First-principles data

formula  symmetry  system  theory  remark  result
the gas-phase ligand exchange ZrCl4 + BH3 → ZrHCl3 + BH2Cl  -  -  PBE0-D3(BJ)//ωB97X-D3(BJ)  not checked against measurements  reaction enthalpy ΔHr (298 K) 98.3 kJ/mol
monoclinic hafnium zirconate  No. 7  carbon–hydrogen defect pair (C_O–H_i), polar orthorhombic phase, Hf and Zr in alternate (001) planes, charge -1, at a 4-fold site of O, C1 symmetry, local vibrational mode: the highest of 3, mainly a stretch of C-H  PBEsol at r2SCAN's lattice  -  harmonic vibrational frequency 2801 1/cm
monoclinic zirconium(IV) oxide  No. 14  magnesium-on-zirconium substitution, charge -1, spin 1/2, about C1 symmetry, nucleus: O with 1 Mg at 2.18 Å and 2 Zr at 2.20 to 2.25 Å, with the most spin  HSE06  this charge is never the stable one  l = 1 component of the spin population in the atom's PAW sphere 0.693 electrons
gas-phase dissociative electron attachment e⁻ + GaBr3(SMe2) → GaBr3⁻ + Me2S  -  -  r2SCAN-D4//ωB97X-D3(BJ)  not checked against measurements  thermodynamic energy threshold E_thr at 0 K -0.98 eV
one titanium atom incorporated on the tantalum sublattice of Al3Ta at 1.3 Å below the aluminum-terminated (110) face  -  -  r2SCAN+rVV10 on rescaled rev-vdW-DF2 geometries  the same calculation in rev-vdW-DF2 missed its lab check on pure metals  formation energy of substitutional Ti on the Ta site (referenced to the elemental solids) -0.36 eV; energy of segregation from the corresponding site 4.0 Å deep to this site (negative if favorable) -0.11 eV
amorphous InGaZnO_x (In/Ga/Zn molar ratio 5/1/3)  -  In atom (bonded to 6 O at 2.12 to 2.58 Å), non-defective cell, melt-quench realization 3  LAK on r2SCAN geometries  such values missed their lab check, which had only other elements; a learned potential made the glass  ¹¹⁵In quadrupolar coupling constant C_Q 179 MHz
N_O defect in a-In-Ga-Zn-O with a cation ratio of In:Ga:Zn = 2:1:1  -  on a threefold-coordinated O site with Ga (1.86, 1.90 Å) and In (2.05 Å) neighbors in the pristine host  r²SCAN  a learned potential made the glass; not checked against measurements, and a related check on crystals missed; a single hole may be bound too weakly; one site in one model  (0/+) CTL below the CBM 1.08 eV; (−/0) CTL below the CBM 0.00 eV; (0/+) CTL above the VBM 0.27 eV; (−/0) CTL above the VBM 1.35 eV
bare Ru(0001)  -  reaction BH3 → BH2* + H* (dissociative adsorption), 1.01 nm² cell  r2SCAN+rVV10  this method missed its lab check on barriers  forward reaction barrier from the adsorbed state 0.29 eV; ETS relative to separated reactants -3.00 eV; reverse activation energy 0.22 eV
orthorhombic Re2Sc5C7  No. 65  geometry optimized at the r²SCAN level, axis convention c < a < b  PBEsol + Boltzmann transport with a constant mean free path  not checked against measurements  transverse ordinary magnetoresistance Δρ/ρ0 (three-axis mean, B × mean free path = 100 T·nm) 1.9 %; transverse ordinary magnetoresistance Δρ/ρ0 (three-axis mean, B × mean free path = 1000 T·nm) 54 %; longitudinal Lorentz-force magnetoresistance Δρ/ρ0 (three-axis mean, B × mean free path = 100 T nm) 0.97 %; longitudinal Lorentz-force magnetoresistance Δρ/ρ0 (three-axis mean, B × mean free path = 1000 T nm) 19 %
the aqueous reaction H3PO4 + In(OH)2(NH2)(H2O) → NH3 + P(O)(OH)2(OIn(OH)2(H2O))  -  undissociated molecules at 1 mol/L in pure water, no explicit solvent  ωB97M-V/C-PCM//B3LYP-D4  checked against only a few measurements  ΔG of reaction (25 °C) -1.9 kJ/mol
single Mo adatom on 1 ML pseudomorphic Au/W(110)  -  -  r2SCAN+rVV10  not checked against measurements; the added element's arrangement is assumed  surface migration energy by the hopping mechanism, easiest direction 0.312 eV; exchange diffusion barrier with a surface atom 0.597 eV
decomposition of surface-bound CH2OH to surface-bound HCHO and hydrogen adatom on Mo(111)  -  -  r2SCAN+rVV10//rev-vdW-DF2  the same calculation in rev-vdW-DF2 missed its lab check  energy barrier for the surface reaction from the adsorbed initial state 0.50 eV
a-InGaZnO4 (cooling rate 3 K/ps)  -  Zn atom (bonded to 5 O; 3.01 Å from the defect) at interstitial H (charge -1; as H on metal; nearest metals Zn at 1.8 Å, In at 2.0 Å, In at 2.4 Å, Ga at 2.7 Å and Ga at 2.7 Å)  r²SCAN  such values missed their lab check; a learned potential made the glass; usually not the lowest form at this charge  C_Q(⁶⁷Zn) -13.6 MHz; electric-field-gradient (EFG) asymmetry η 0.68
anatase titanium(IV) oxide  -  magnesium-on-titanium substitution  r²SCAN  -  unpaired-electron count n_unp at a net charge of +2 0.0; unpaired-electron count n_unp at a net charge of +1 1; unpaired-electron count n_unp at a net charge of 0 0.0; unpaired-electron count n_unp at a net charge of -2 0.0
clean m-HfO2(-111)  -  surface Hf atom (bonded to 6 O, and to O of the adsorbate; 0.9 Å below the adsorbate-free surface's top heavy atom; one of 3 alike) beside intact adsorbed Mo(CO)6, coverage 0.76 × 10¹⁴ cm⁻²  PBEsol ΔSCF on r2SCAN+rVV10 geometries  its lab check passed, but had no case like this; its calibration, in a metal, may not carry over; less sure for a transition metal in a compound  Hf 4f7/2 BE (vs. E_vac of the adsorbate-free surface, one-point calibration to experiment) 21.28 eV
thermal ALD of Ir on Ir(111) from Ir(EtCp)(chd), then CH3CH2I, then H2  -  doses: 10 Pa for 2 s then 100 Pa for 10 s then 100 Pa for 10 s, with 5 s purges, chd: 1,3-cyclohexadiene  a mean-field microkinetic model on r2SCAN+rVV10//rev-vdW-DF2 (worse than guessing on published processes)  this model missed its lab check; the model has no sink for the precursor's carbon, so any that stays limits growth; no growth of Ir, with solid C favoured; that may be false, as this functional puts deposition too far uphill  net growth per cycle of iridium at a deposition temperature of 200 °C 0.00 atoms/nm²; net growth per cycle of iridium at a deposition temperature of 300 °C 0.00 atoms/nm²
bare NiSi(010) surface, indexed in Pnma with b as the shortest axis  -  etch step CF4(g) → CF3 (on 1 Ni) + F (on 1 Si) (CF4 breaking its C-F bond), 1.13 nm² supercell  r2SCAN+rVV10  not checked against measurements; the surface is metastable, as it has a lower form  binding energy of the reactant on the surface before reaction (negative if bound) -0.19 eV; reaction energy referenced to the separated reactants -1.77 eV
O vacancy in amorphous In–Ga–Zn–O with a cation ratio In:Ga:Zn of 2:1:2  -  model 3 (161 atoms/cell), Fermi level at EC, reservoir ½O2  r²SCAN  a learned potential made the glass; not checked against measurements  formation energy of the most stable site plus percolation barrier for migration, charge +2 3.07 eV
the aqueous cleavage of the Si-N bond of Si(NH2)2F-NHSiH3 (a cluster model of silicon nitride) by water  -  3 further explicit waters, in pure water, associative path  PBE0-D3(BJ)/SMD//B3LYP-D4  this method missed its lab check; the change with temperature is unreliable; ωB97M-V's Si-N barriers are far below those from measured etch rates  log10 of the Eyring rate constant per bond (s⁻¹) in pure water at 80 °C 3.6; log10 of the Eyring rate constant per bond (s⁻¹) in pure water at 160 °C 3.3
orthorhombic GaPdSc  No. 62  r2SCAN cell and atomic positions, with c > a > b  PBEsol + Boltzmann transport with a constant relaxation time  the same calculation in r2SCAN missed its lab check on Hall coefficients for a constant mean free path; a component's sign depends on the scattering that is assumed; so anisotropic that a polycrystal's value can lie far from the mean  weak-field ordinary Hall coefficient at 295 K with the magnetic field along the a axis 4.39 ×10⁻¹⁰ m³/C; ordinary Hall effect (OHE) coefficient in a weak b-axis magnetic field at 295 K (negative for electrons) 1.16 ×10⁻¹⁰ m³/C; ordinary Hall resistivity per unit field ρH/B at 295 K for weak B along c (negative for electron-like conduction) 0.571 ×10⁻¹⁰ m³/C; direction-averaged initial slope dρ_H/dB of the ordinary Hall resistivity at 295 K (negative if electron-like) 2.04 ×10⁻¹⁰ m³/C
α-quartz SiO2  P3221  P on Si's site next to a vacancy of O, net spin 1 μB at charge +2 and 0 μB at charge +1, in a metastable form at charge +1  HISS  such values missed their lab check  emission linewidth at 0 K for electron capture by the +2 charge state 0.85 eV
the reaction Al(CH2CHCH2)(CH3)2* → Al(CH2CHCH2)(CH3)* + CH3* on Al/Ni-terminated NiAl(110)  -  -  r2SCAN+rVV10//rev-vdW-DF2  the same calculation in rev-vdW-DF2 missed its lab check  energy barrier for the surface reaction from the adsorbed initial state 0.40 eV; transition-state energy referenced to the vapor-phase reactant -1.22 eV
perovskite SrTiO3 with 2 Ga for Ti and 1 O vacancy in 8 formula units  -  lowest arrangement found, stress-free, space group Pm, pseudocubic axes a ≤ b ≤ c, single domain at 0 K and fixed strain  PBEsol  the same calculation in r2SCAN+rVV10 missed its lab check; a very soft mode makes the permittivity uncertain along one axis; functionals disagree over twofold along one direction; the cell is polar, so this may be a frozen ferroelectric's response; its symmetry isn't settled; omits the quantum motion that keeps real SrTiO3 non-polar  mean static relative permittivity 1430; static dielectric constant along a 134; static dielectric tensor component εbb 155; c-axis static dielectric constant 3990
magnesium-doped Hf0.5Zr0.5O2 in the polar Pca2_1 phase, Mg on 3.12% of cation sites with compensating V_O on 1.56% of O sites  -  (001)-oriented film, ε = +2% (biaxial), one Zr16Hf15MgO63 special quasirandom structure, monodomain, x1 along the long cell axis, x3 along P referenced to fluorite  r2SCAN+rVV10  not checked against measurements  elastic tensor component C11 256 GPa; elastic tensor component C22 362 GPa; elastic tensor component C33 355 GPa; elastic tensor component C23 108 GPa; elastic tensor component C13 72 GPa; elastic tensor component C12 76 GPa
gaseous Rh(Me-amd)  -  name: (N,N'-dimethylacetamidinato)rhodium  ωB97M-V//ωB97X-D3(BJ)  a ground state's spin is unsure  lowest-energy spin multiplicity 1
cubic zirconium(III) nitride  No. 225  aluminum atoms randomly occupying zirconium lattice sites, 5.8 defects per 100 lattice sites, i.e. 12% of the Zr sublattice  LDA on PBEsol geometries  -  Fermi-level DOS per atom 0.31 states/(eV atom)
the reaction MoO(OH)Cl2* → MoOCl2* + OH* on Si-terminated hexagonal MoSi2(10-11)  -  -  rev-vdW-DF2  -  dTS(Mo-O), breaking bond 2.93 Å; magnitude of the imaginary frequency at the transition state in the rigid-slab approximation 55 1/cm; transition-state net Bader charge of the adsorbate -2.05 e; ZPE correction to Ea,fwd -0.02 eV
gaseous AlMe2(nPr)⁻  -  doublet, anion of: dimethyl(propyl)aluminium  ωB97X-D3(BJ)  the ion is at best metastable  zero-point vibrational energy (ZPVE) 4.425 eV
the aqueous cleavage of the Si-O bond of Si(OH)F2-OSiH3 (a cluster model of SiO2) by OH⁻  -  3 further explicit waters, etchant at 1 mol/L, associative path  LC-ωPBE-D3(BJ)/SMD//B3LYP-D4  this method missed its lab check  Gibbs free energy of the reactant complex relative to the separated reactants at 25 °C -31.5 kJ/mol; G(TS1) − ΣG(isolated reactants) at 25 °C (Si–O bond formation and 2 H transfers) 22.4 kJ/mol; Gibbs free energy of the intermediate (adduct) relative to the separated reactants at 25 °C -51.3 kJ/mol; Gibbs free energy change ΔG on going from the separated reactants to the second TS (Si–O scission) at 25 °C 12.1 kJ/mol; free energy of the product complex with respect to the isolated reactants at 25 °C -44.7 kJ/mol
4H-carborundum  No. 186  iridium-on-silicon substitution, at the h site of Si, total magnetic moment 2 μ_B for q = -1 and 3 μ_B for q = -2  DD-r2SCAN  -  configuration coordinate displacement ΔQ for the -1/-2 transition 0.59 amu^½ Å; maximum atomic displacement between charge states -1 and -2 0.06 Å
barium-doped HfO2 in the polar Pca2_1 phase, Ba on 3.12% of cation sites with compensating V_O on 1.56% of O sites  -  (111) thin film under -2% biaxial strain, one quasirandom Hf31BaO63 supercell  r2SCAN+rVV10  -  average AIM (Bader) charge of Ba 1.52 e; average AIM (Bader) charge of Hf 2.72 e; average AIM (Bader) charge of O -1.36 e
In–O bond scission in In(OH)F(H2O)-OIn(OH)2(H2O), a molecular model of In2O3, via acidic hydrolysis with H3O⁺ in water  -  1 M etchant, +3 explicit H2O, hydrolytic cleavage  ωB97M-V/SMD//B3LYP-D4  this method missed its lab check; the change with temperature is unreliable; the metal has fewer neighbors than in many solids, so may react far more easily than its film; the metal may hold too few waters; ωB97M-V's barriers on metals are below measured ones; forms with a further bridge, which can be much lower, were left out  largest free energy barrier at 80 °C measured from the reactants or any preceding minimum 60.4 kJ/mol; base-10 logarithm of the per-bond Eyring rate in s⁻¹ at 80 °C and an etchant concentration of 1 mol L⁻¹ 3.9; largest free energy barrier at 160 °C measured from the reactants or any preceding minimum 63.0 kJ/mol; base-10 logarithm of the per-bond Eyring rate in s⁻¹ at 160 °C and an etchant concentration of 1 mol L⁻¹ 5.4